When a neutral Mg antisite on the Cd site (Mg_Cd) in Cd1 Mg1 O4 Zn2 [Cmmm] (32-atom cell, from the pure elements) is calculated with PBEsol, the formation energy is -3.62 eV.
We ran HSE06 on a neutral Rh vacancy (V_Rh) (8-fold site) in Mg4 Ni1 Rh3 [R-3m] (32-atom cell, from the pure elements) (remark: doubtful: it includes the strain energy of another functional's geometry) and found that its formation energy is 1.34 eV.
We ran SCAN+rVV10 on a neutral N vacancy (V_N) in C1 N3 Nb3 Ti1 [Pm-3m] (32-atom cell, from the pure elements) (remark: doubtful: it includes the strain energy of another functional's geometry) and found that its formation energy is 2.10 eV.
When a neutral Zr-on-Au antisite (next to 5 Au, 1 Sc and 4 Zr) in ScZr2Au6 [C2/m] (27-atom cell, from the pure elements) is calculated with vdW-DF-C09 (remark: doubtful: it includes the strain energy of another functional's geometry), the formation energy is 1.15 eV.